Computed values

## SrGa2Al3 (C2/m, #12)
r2SCAN meta-GGA results
stiffness coefficient c11: 116 GPa
stiffness coefficient c12: 33.0 GPa
stiffness coefficient c13: 29.8 GPa
stiffness coefficient c22: 105 GPa
stiffness coefficient c23: 33.5 GPa
stiffness coefficient c33: 118 GPa

## K2VSe3 (P-1, #2)
r2SCAN+rVV10 shifted to the HSE06 gap results
real part of the refractive index at 589 nm with the electric field 13° off the a axis: 2.20
n(589 nm) at 35° from the b axis: 2.46
n (λ = 589 nm, E at 28° to c): 2.75

## BaAs (Immm)
r2SCAN+rVV10 results
bulk elastic modulus: 34 GPa

## KNaVO3 (C2/c)
r2SCAN+U results
site-projected magnetic moment of V: 0.74 μB

## Sr10Mg4FeMo5O30 (P-1)
r2SCAN+U results
[110] hole mass: 5.7 m_e

## VPt5P (P4/mmm, #123)
r2SCAN meta-GGA results
size of the spin moment per vanadium atom with spin-orbit interaction included: 1.87 μB
total spin moment (SOC included): 2.00 μB per formula unit

## Ba8Pd2PtAu (P2/m, #10)
r2SCAN meta-GGA results
Vzz at the Pd nucleus: 2.38 ×10²¹ V/m²
asymmetry parameter η of the Pd EFG tensor: 0.77
absolute value of the nuclear quadrupole coupling constant of palladium: 37.9 MHz
frequency of the uppermost Pd NQR line: 10.4 MHz

## VFeB4 (P6/mmm, #191)
r2SCAN meta-GGA results
ε2 at 3 eV excluding the intraband (Drude) term: 13
ε2 at 5 eV excluding the intraband (Drude) term: 8.0